First-principles data

## monoclinic HfO2 (P21/c), Ba on Hf's site next to Sn on Hf's site, charge -1, spin 1/2, about C1 symmetry, nucleus: O with 3 Hf at 2.05 to 2.11 Å, 2.61 Å from the atom with the most spin
PBEsol on HSE06 geometries results
isotropic ¹⁷O hyperfine coupling a: -6.61 MHz
axial ¹⁷O hyperfine coupling b (A∥ = a + 2b): -6.21 MHz
quadrupole coupling eQVzz/h of ¹⁷O: -0.46 MHz
net spin on the atom (in its Voronoi cell): 0.038 electrons